Simulation summary

DFT (PBEsol) run on Cs2SnI6 (cesium hexaiodostannate) (space group Fm-3m, cubic), (111) slab, 20.0 Å film finished: ionisation energy = 5.59 eV; vs experiment: Cs2SnI6 (Fm-3m): ionisation energy = 5.92 eV (approximate value, X-ray photoelectron spectroscopy)
WC run on Nb3Ta (space group Fm-3m, cubic) finished: DOS within ~0.2 eV of EF = 1.486 states/eV per atom, mean Fermi speed = 5.297 10⁵ m/s
DFT (r2SCAN) run on Sc4SeTe4S, 2D form (remark: doubtful: it includes the strain energy of another functional's geometry) finished: E_mix (reference: Sc4SeTe5 and Sc4SeS5 sheets of the same type) = 18.02 meV/atom
PBE+SOC run on bct Sn (space group I4/mmm) finished: DOS within ~0.2 eV of EF = 0.525 states/eV per atom, mean Fermi speed = 15.00 10⁵ m/s
DFT (PBE) run on HfSTe, 2D form finished: length of lattice vector a = 3.792 Å, ⟨dNN⟩ = 2.668 Å, vertical distance between the top and bottom atoms = 3.217 Å, mean nearest-neighbour (NN) distance of sulfur for a coordination number of 3 = 2.549 Å
DFT (PBEsol) run on SrCa4S5 (space group R-3m) finished: length of lattice vector a = 4.035 Å, unit-cell edge length c = 49.44 Å, mass density = 2.917 g cm⁻³, ⟨dNN⟩ = 2.843 Å, shortest interatomic distance = 2.831 Å
hybrid DFT (HSE06) run on zincblende gallium(III) phosphide, neutral V_Ga center, 32-atom cell (remark: doubtful: the moment doesn't fit the electron count, so bands are partly filled on this k-mesh) finished: theoretical widest gap in the density of states around EF = 1.704 eV, theoretical energy gap between occupied and unoccupied states = 0.000 eV, net spin magnetic moment per cell = 0.750 μ_B, max. atomic spin moment ms = 0.092 μ_B; vs experiment: undoped GaP (zincblende, F-43m): band gap = 2.25 eV (300 K)
PBEsol+D3(BJ) run on InGaPAs (space group R3m), (11-20) surface, 12.4 Å film (remark: doubtful: it includes the strain energy of another functional's geometry) finished: surface energy σ = 0.94 J/m²